Simulation summary

Compound & Case & Theory & Remark & Result \\
\hline
substrate-free ZrO$_2$ film with a thickness of 6 cation layers, cut parallel to the (001) plane of the polar Pca21 crystal & polar axis c, with 2 HCl taken up on each face per 27 Å² cell, faces named by its polarization as cut & r2SCAN+rVV10 & not checked against measurements; the film left that phase as it relaxed, and what it became depends on the search & cation interlayer distance d_1,2, counted from the positive polar face 2.331 angstrom; cation interlayer distance d_2,3, counted from the positive polar face 2.715 angstrom; cation interlayer distance d_3,4, counted from the positive polar face 2.357 angstrom; cation interlayer distance d_4,5, counted from the positive polar face 2.715 angstrom; cation interlayer distance d_5,6, counted from the positive polar face 2.331 angstrom \\
substrate-free HfO$_2$ film with a thickness of 16 cation layers, cut parallel to the (011) plane of the polar Pca21 crystal & polar axis c, bare, faces named by its polarization as cut & r2SCAN+rVV10 & not checked against measurements; the film left that phase as it relaxed, and what it became depends on the search; the phase may yet survive in DFT; a lower form may have been missed & cation interlayer distance d_1,2, counted from the positive polar face 1.131 angstrom; cation interlayer distance d_2,3, counted from the positive polar face 2.490 angstrom; cation interlayer distance d_3,4, counted from the positive polar face 1.282 angstrom; cation interlayer distance d_4,5, counted from the positive polar face 2.368 angstrom; cation interlayer distance d_5,6, counted from the positive polar face 1.334 angstrom; cation interlayer distance d_6,7, counted from the positive polar face 2.332 angstrom \\
substrate-free Hf$_{0.5}$Zr$_{0.5}$O$_2$ film with a thickness of 3 cation layers, cut parallel to the (111) plane of the polar Pca21 crystal & polar axis c, Hf and Zr in alternate planes, 1×2 cell, with 1 × (O²⁻ added on the positive face and O²⁻ taken off on the negative face) per 91 Å² cell & r2SCAN+rVV10 & not checked against measurements & cation interlayer distance d_1,2, counted from the positive polar face 3.009 angstrom; cation interlayer distance d_2,3, counted from the positive polar face 2.938 angstrom \\